compound; case; functional; remark; core-level Br 3d5/2 binding-energy shift (relative to Br bonded to Si in gaseous SiBr4, after adding the adsorbate-free surface's work function) [eV]
bare Ir(111); "Br atom (bonded to Si, and to Ir of the surface; one of 3 alike) of intact adsorbed SiBr4, coverage 0.98 per nm²"; RPBE ΔSCF on r2SCAN+rVV10 geometries; "not checked against measurements; at best metastable, as a reacted form is lower"; -2.29